PtCuBe2 [Fm-3m] by isotropic Eliashberg theory in r2SCAN => Tc obtained from the isotropic Eliashberg equations with the r²SCAN functional 1.3 K
Ir₅Lu₆Li₂₅ [No. 123], wavelength: 633, thickness: 10 by r²SCAN => lowest principal plasma energy 2.35 eV, intermediate-to-maximum principal plasma frequency ratio 1, spectral reflectance at 633 nm 74 %, −Re(ε)/Im(ε) at a wavelength of 633 nm 1.79, CIELAB lightness 85, redness (a*) 0.00
AuInCl4 [C2/c] by r²SCAN => high-frequency relative permittivity 3.46
NaTlSe [P4/nmm] by r2SCAN, averaged at 300 K => direction-averaged hole mass 0.82 m₀